Computed values

formula	case	theory	Si-Ge distance at the transition state (a bond that the reaction forms) [Å]	H-Ge distance at the transition state (a bond that the reaction forms) [Å]	Si-H distance at the transition state (a bond that the reaction breaks) [Å]	lower bound on the transition state's imaginary frequency [cm-1]
bare Ge(111)-(2×2) surface with adatoms	reaction Si3H8(g) → SiH(SiH3)2* + H* (dissociative adsorption; SiH(SiH3)2 goes to the Ge rest atom and H to the Ge adatom) at an adatom and the nearest rest atom (bare Ge and bare Ge), cell cross-section 1.66 nm² parallel to the surface	r²SCAN+rVV10	2.63	1.90	1.65	93